Calculated properties

With PBEsol+D3(BJ), we obtain for As3P (P-1) (remark: doubtful: it includes the strain energy of another functional's geometry) an energy of mixing from P and As in the Cmce structure of 23.26 meV/atom. With PET-OMat-S (machine-learned potential), we obtain for As$_5$P$_3$ (P1) (remark: doubtful: it includes the strain energy of another functional's geometry) an energy of mixing from P and As in the Cmce structure of 38.91 meV/atom.